Formula	Symmetry	System	Method	Remark	Result
Zr$_{4}$Ni$_{2}$N (zirconium nickel nitride)	Fd$\bar{3}$m	V$_{Ni}$ (q = 0) center, Ni-rich limit	r2SCAN	-	defect formation energy 1.9 eV
La$_{6}$MoO$_{12}$ (lanthanum molybdenum oxide)	R$\bar{3}$	V$_{Mo}$ center, at the allowed chemical potentials that minimize its formation energy	r2SCAN with HSE06 band edges	-	formation energy (charge +4, Fermi level at VBM) 2.92 eV; formation energy (charge +3, Fermi level at VBM) 3.43 eV; formation energy (charge +2, Fermi level at VBM) 4.41 eV; formation energy (charge +1, Fermi level at VBM) 5.56 eV; formation energy (charge 0, Fermi level at VBM) 7.04 eV; formation energy (charge -1, Fermi level at VBM) 8.85 eV
ScYO$_{2}$Se	P2$_{1}$/m	F$_{Se}$ center, at the allowed chemical potentials that minimize its formation energy	r2SCAN with HSE06 band edges	-	formation energy (E$_{F}$ = E$_{g}$/2) 0.79 eV
SrAs$_{2}$O$_{6}$	P$\bar{3}$1m	N$_{O}$ center, at the allowed chemical potentials that minimize its formation energy	r2SCAN with HSE06 band edges	-	formation energy (E$_{F}$ = E$_{g}$/2) 3.87 eV
Sr2Zn4AlSi3	P-4m2	(112) surface, ending in ZnSi over Sr2Zn2AlSi	r2SCAN	-	surface energy 0.8 J/m2
CaAgSb (calcium silver antimonide)	P6$_{3}$mc	(11$\bar{2}$0) slab, top layer CaAgSb, then CaAgSb	r2SCAN+rVV10	-	outward displacement of the outermost Ag atoms relative to the slab centre 0.00 Å; outward displacement of the outermost Sb atoms relative to the slab centre 0.18 Å; outward displacement of the outermost Ca atoms relative to the slab centre -0.23 Å
Y3P2Se	P-3m1	(10-12) surface, ending in Y over YP2Se	r2SCAN	-	work function 2.9 eV
Ba2Hf3O8	C2/m	Ba on Hf's site, site 4h at 0 0.26 0.5	r2SCAN with HSE06 band edges	-	E(-/2-) - E$_{VBM}$ 1.72 eV; E$_{CBM}$ - E(-/2-) 3.98 eV
BaNiO2	Cmcm	point defect Ba_{i}	r2SCAN with HSE06 band edges	further charges may be stable	E(2+/+) - E$_{VBM}$ 1.52 eV; E$_{CBM}$ - E(2+/+) 1.16 eV
ZrCo$_{0.75}$Rh$_{0.25}$P	Pnma	random solid solution	r2SCAN	-	enthalpy of mixing 11.5 meV per atom; mixing enthalpy interaction parameter 0.184 eV per shared site; volumetric mass density 7.50 g/cm^3; excess volume relative to Vegard's law 0.2 %
Sr$_{6}$Pd$_{5}$O$_{15}$ (strontium palladium oxide)	C2	F$_{O}$ center, 4c (0.14, 0.85, 0.85)	r2SCAN with HSE06 band edges	-	number of unpaired spins in charge state +1 0.00; number of unpaired spins in charge state 0 1; number of unpaired spins in charge state -1 0.00
CaGe$_{2}$O$_{5}$ (100) surface	P$\bar{1}$	top layer O, then Ca, from the bulk band edges	HSE06	-	electron affinity (EA) 3.9 eV
NdNiAl4	Cmcm	neutral Nd vacancy, Nd-rich	r2SCAN	-	formation energy before geometry optimization 3.93 eV; net magnetic moment change without the 4f contribution 0.0 μB
Bi3SbS6	P21/m	(001) surface, ending in S over Bi, from the bulk band edges	r2SCAN+rVV10	-	ionization potential (IP) 5.5 eV
wurtzite AlN	P63mc	Be on Al's site next to Ca on Al's site	HSE06	shallow levels aren't counted	minimum stable defect charge q -2 e
FePd$_{0.5}$Pt$_{0.5}$	P4/mmm	random solid solution	r2SCAN	-	atomic volume 14 Å3/atom